Calculated properties

K2GeSe2S (C2/m) | HSE06 | calculated minimum direct band gap: 2.83 eV | calculated band gap with SOC: 2.73 eV